Simulation summary

Mn at the (213̄1) twin GB in Ru (hcp), substitutional solute on the Ru site, 1.07 atoms nm⁻² by PBEsol + Landauer transport (remark: the same calculation in r2SCAN missed its lab check on pure metals' clean boundaries; what a magnetic solute adds depends strongly on the functional; may not be converged) -> spin-up resistance-area product 1.55 fΩ m², AR_↓ 1.59 fΩ m²